Computed values

Within DFT-PBEsol, BiCuTlCl$_6$ in C2, no. 5 (remark: doubtful: the gap is so narrow that the bands may be inverted) is found to have an electron band mass of 1.23 mₑ.

Zn$_2$AgCuRb$_2$S$_4$ in C2/m, no. 12 was studied in HLE16, where its electron band mass equals 0.47 mₑ.